AlTaO4 in P2/c by hybrid DFT (HSE06) -> theoretical band gap 5.23 eV
orthorhombic Nb-W-Mo compound NbW2Mo3 in Cmm2, -1.5% biaxial strain in the (010) plane by DFT (r2SCAN) -> theoretical band gap 0.00 eV